* hafnium zirconium oxide HfZrO4 (P-1), Pd_i defect, alloy with an ordered atomic arrangement: HSE06 r_min(Pd–O), charge state q = +3 1.96 angstrom, r_min(Pd–O), charge state q = +2 1.98 angstrom, r_min(Pd–O), charge state q = +1 2.12 angstrom, r_min(Pd–O), charge state q = 0 2.07 angstrom, r_min(Pd–O), charge state q = -2 2.12 angstrom